Calculations on the reaction H* + H* → H2(g) (recombinative desorption) at two top atoms that face each other across a trough (In-H and P-H) on otherwise clean InP(110) (1.47 nm² cell) with transition-state theory on rev-vdW-DF2//r²SCAN+rVV10 (remark: r2SCAN+rVV10 missed its lab check on barriers) yield a log₁₀ of the first-order rate constant for barrier crossing at 400 °C, in s⁻¹ of 8.6, a log₁₀ of the first-order rate constant for barrier crossing at 550 °C, in s⁻¹ of 9.4 and a log₁₀ of the first-order rate constant for barrier crossing at 700 °C, in s⁻¹ of 9.9.